Calculated properties

r2SCAN run on LuCo4Ge2 [P42/mnm] finished: enthalpy of formation = -0.3 eV/atom
r2SCAN run on PtIr4CeSi2 [Immm, no. 71] finished: enthalpy of formation = -0.8 eV/atom
r2SCAN run on AlInLi2F6 [P63, no. 173] finished: enthalpy of formation = -3.2 eV/atom
r2SCAN run on Cd2PtSr [Cmcm, no. 63] finished: enthalpy of formation = -0.6 eV/atom
r2SCAN run on LaBa2Li2N3 [P3m1, no. 156] finished: enthalpy of formation = -0.7 eV/atom
r2SCAN run on LaGeSb [Cmcm, no. 63] finished: enthalpy of formation = -0.9 eV/atom
r2SCAN+U run on Ge2V3O10 [P42/mnm, no. 136] finished: enthalpy of formation = -2.2 eV/atom
r2SCAN run on Ba2Sb [P4/nmm, no. 129] finished: enthalpy of formation = -1.1 eV/atom